RuCo2Ni2RhAl6 (Pmm2, No. 25); r²SCAN; D_calc 6.820 g/cm³; average nearest-neighbor distance 2.482 Å; cell parameter a 2.940 Å; b-axis length 5.779 Å; unit-cell parameter c 8.614 Å; mean bond length at the Ni site for 14-fold coordination 2.680 Å